DFT-r2SCAN gives an O vacancy close to the o-HfO2(100)/a-SiO2 heterointerface (0.3 Å into the orthorhombic HfO2 from interface 2, total charge +1, reaction: H in the O vacancy → the vacancy + H on a nearby anion) (remark: one path at one site in one model; only H's modes are counted; not checked against measurements) a ΔZPE of the forward barrier for H of -0.075 eV, a zero-point energy of the transition state minus that of the reactant state, with deuterium of -0.053 eV, a zero-point shift of the backward barrier, protium of -0.161 eV, a zero-point vibrational energy correction to the reverse activation barrier, deuterium isotope of -0.114 eV, a zero-point vibrational energy (ZPVE) correction to the energy of reaction, with H of 0.086 eV and a reaction ZPE change, products minus reactants, with D of 0.061 eV. DFT-r2SCAN gives an unbroken Si-O bond near the SiO2-on-Si(001) interface (0.7 Å into the amorphous SiO2 from interface 1, total charge 0, reaction: Si-O + NH3 → Si-NH2 + H-O) (remark: one path at one site in one model; the bonds that change differ from those named; more than one step, with one saddle converged; only H's modes are counted, with one too many at the saddle; not checked against measurements) a ΔZPE of the forward barrier for H of -0.059 eV, a zero-point energy of the transition state minus that of the reactant state, with deuterium of -0.042 eV, a zero-point shift of the backward barrier, protium of -0.032 eV, a zero-point vibrational energy correction to the reverse activation barrier, deuterium isotope of -0.022 eV, a zero-point vibrational energy (ZPVE) correction to the energy of reaction, with H of -0.028 eV and a reaction ZPE change, products minus reactants, with D of -0.019 eV. DFT-r2SCAN gives an O vacancy near the interface of HfO2 on GaAs(110) (0.0 Å into the GaAs from interface 1, the upper (110) face of GaAs against HfO2, total charge +1, reaction: H in the O vacancy → the vacancy + H on a nearby anion) (remark: one path at one site in one model; only H's modes are counted; not checked against measurements) a ΔZPE of the forward barrier for H of -0.049 eV, a zero-point energy of the transition state minus that of the reactant state, with deuterium of -0.035 eV, a zero-point shift of the backward barrier, protium of -0.185 eV, a zero-point vibrational energy correction to the reverse activation barrier, deuterium isotope of -0.131 eV, a zero-point vibrational energy (ZPVE) correction to the energy of reaction, with H of 0.136 eV and a reaction ZPE change, products minus reactants, with D of 0.096 eV.